{"formula": "InGaO3", "sg": "R3c", "case": "-0.75% biaxial strain in the (0001) plane", "xc": "r2SCAN", "cell length a [angstrom]": 5.213, "lattice parameter c [angstrom]": 13.89, "density [g/cc]": 7.087, "average nearest-neighbor distance [angstrom]": 1.967, "distance from oxygen to the closest atom in its first coordination shell [angstrom]": 1.932, "d_max from O to its first coordination shell [angstrom]": 2.242}
{"formula": "BaLaZn2Si2", "sg": "P-3m1", "xc": "r2SCAN", "cell length a [angstrom]": 4.271, "lattice parameter c [angstrom]": 9.345, "density [g/cc]": 5.209, "average nearest-neighbor distance [angstrom]": 2.775, "distance from lanthanum to the closest atom in its first coordination shell [angstrom]": 3.246, "d_max from La to its first coordination shell [angstrom]": 3.259}
{"formula": "BaAu2SiTe3Se", "sg": "P1, #1", "case": "under uniaxial strain of +1.6% in the [100] direction", "xc": "HSE06", "cell length a [angstrom]": 7.141, "b [angstrom]": 7.092, "lattice parameter c [angstrom]": 6.994, "density [g/cc]": 6.422, "average nearest-neighbor distance [angstrom]": 2.576, "distance from tellurium to the closest atom in its first coordination shell [angstrom]": 2.527}
{"formula": "SOCl2", "sg": "P2_1/m, #11", "case": "under 1 GPa pressure", "xc": "r²SCAN+D3(BJ)", "cell length a [angstrom]": 4.147, "b [angstrom]": 10.04, "lattice parameter c [angstrom]": 4.274, "density [g/cc]": 2.229, "average nearest-neighbor distance [angstrom]": 1.773, "distance from chlorine to the closest atom in its first coordination shell [angstrom]": 2.107}
{"formula": "BeZnTe2", "sg": "Pmc2_1, #26", "xc": "r2SCAN", "cell length a [angstrom]": 4.139, "b [angstrom]": 7.201, "lattice parameter c [angstrom]": 6.843, "density [g/cc]": 5.367, "average nearest-neighbor distance [angstrom]": 2.501}
{"formula": "RbCN", "sg": "Pmmn, #59", "xc": "HSE06", "cell length a [angstrom]": 4.503, "b [angstrom]": 6.507, "lattice parameter c [angstrom]": 5.500, "density [g/cc]": 2.298, "average nearest-neighbor distance [angstrom]": 1.787, "average bond length from Rb to its 8 closest atoms [angstrom]": 3.216, "measured": "RbCN (cubic, Fm-3m): density = 2.3 g/cm³ (298 K)"}
{"formula": "Mg2CdZnO4", "sg": "P4mm, #99", "case": "biaxial ε∥ = -4.5%, (001) plane", "xc": "r2SCAN", "cell length a [angstrom]": 2.966, "lattice parameter c [angstrom]": 9.784, "density [g/cc]": 5.603, "average nearest-neighbor distance [angstrom]": 2.043, "distance from magnesium to the closest atom in its first coordination shell [angstrom]": 1.985, "d_max from Mg to its first coordination shell [angstrom]": 2.482}
{"formula": "LuScS2BrCl", "sg": "Pmm2, #25", "xc": "r²SCAN+D3(BJ)", "cell length a [angstrom]": 3.797, "b [angstrom]": 5.175, "lattice parameter c [angstrom]": 7.738, "density [g/cc]": 4.361, "average nearest-neighbor distance [angstrom]": 2.596, "average bond length from Br to its 2 closest atoms [angstrom]": 2.728}
{"formula": "Li2TiN2", "sg": "P-3m1, #164", "case": "under uniaxial strain of -1.2% in the [1-100] direction", "xc": "r2SCAN", "cell length a [angstrom]": 3.039, "lattice parameter c [angstrom]": 5.389, "density [g/cc]": 3.434, "average nearest-neighbor distance [angstrom]": 1.975, "distance from titanium to the closest atom in its first coordination shell [angstrom]": 2.086, "d_max from Ti to its first coordination shell [angstrom]": 2.105}
{"formula": "Pb3SnO6", "sg": "R-3, #148", "xc": "r2SCAN", "cell length a [angstrom]": 5.930, "lattice parameter c [angstrom]": 14.19, "density [g/cc]": 9.639, "average nearest-neighbor distance [angstrom]": 2.178, "distance from tin to the closest atom in its first coordination shell [angstrom]": 2.070, "d_max from Sn to its first coordination shell [angstrom]": 2.070}
{"formula": "In3AlP3Sb", "sg": "Pmm2, #25", "case": "biaxial ε∥ = +2%, (100) plane", "xc": "HSE06", "cell length a [angstrom]": 4.175, "b [angstrom]": 8.547, "lattice parameter c [angstrom]": 6.086, "density [g/cc]": 4.482, "average nearest-neighbor distance [angstrom]": 2.527, "distance from indium to the closest atom in its first coordination shell [angstrom]": 2.566}
{"formula": "LaNi", "sg": "P2_1/m, #11", "xc": "r2SCAN", "cell length a [angstrom]": 3.824, "b [angstrom]": 4.319, "lattice parameter c [angstrom]": 5.833, "density [g/cc]": 7.208, "average nearest-neighbor distance [angstrom]": 2.819, "average bond length from La to its 7 closest atoms [angstrom]": 3.002}